First-principles data

| Formula | Symmetry | Case | Method | Remark | Specific surface energy [J/m²] |
|---|---|---|---|---|---|
| MoRe2Os | Pmm2 | (101) surface | r²SCAN | - | 2.93 |
| CaCu2Al | Pna21 | (210) surface | PBEsol | - | 1.18 |
| (0 0 1) Rb2Zn5Sb4 surface | Cmcm | different surface termination | r²SCAN | - | 0.49 |
| HgTi2O5 | P-1 | (01-1) surface | r²SCAN | - | 0.46 |
| TaNb6Al | Pmm2 | (001) surface | r²SCAN | - | 2.34 |
| (0 6 1) B3O2F5 surface | Cc | - | r²SCAN | - | 0.10 |
| (3 3 1) C15 ZrV2 surface | - | - | PBEsol | - | 2.40 |
| (1 0 1) TaW surface | P4/nmm | - | r²SCAN | - | 3.43 |
| (0 0 1) CuAl4As3TeSe surface | Imm2 | - | r²SCAN | may be polar | 0.99 |
| (1 1 2) ZrNi2Al4Si surface | I4/mmm | treated as non-magnetic | r2SCAN+rVV10 | - | 1.94 |
| (3 3 1) ErNbRu2 surface | Fm-3m | - | r²SCAN | - | 2.18 |
| (1 0 0) MnNbTe surface | F-43m | treated as non-magnetic | r2SCAN+rVV10 | - | 2.42 |
| (01-12) GdBiFe2O6 surface | R3 | - | r²SCAN | - | 0.93 |
| (1 1 0) Li3SnGe2 surface | Cmcm | - | r2SCAN+rVV10 | perhaps lowered by a distortion | 0.52 |
| (3 2 1) Sc3Rh4In surface | Im-3m | - | r²SCAN | - | 1.90 |
| TlAuS | Cmce | (100) surface | r²SCAN | - | 0.18 |
| La3Ti2Ge4N11 | P4bm | (111) surface | r²SCAN | may be polar | 1.46 |
| (2 1 1) Ta2VB2 surface | P4/mbm | - | r²SCAN | - | 3.64 |
| RbPbAt3 | R3c | (21-31) surface | r2SCAN+rVV10 | perhaps lowered by a distortion | 0.24 |
| (1 0 -1) AgAuInGaTe3Se surface | P1 | - | r²SCAN | - | 0.23 |
| (1 0 1) HfZr2N4 surface | C2/m | - | r²SCAN | - | 1.83 |
| (1 0 0) K4ZnSeS2 surface | P21 | - | r²SCAN | - | 0.22 |
| (1 1 2) Mg4HgCd3Zn4As8 surface | C2/c | - | r²SCAN | - | 0.41 |
| LaIrSb3 | Pbcm | (201) surface | r²SCAN | - | 0.90 |